1. LiCrV6O8 (P2/m): r2SCAN+U magnetic moment 0.19 μB per atom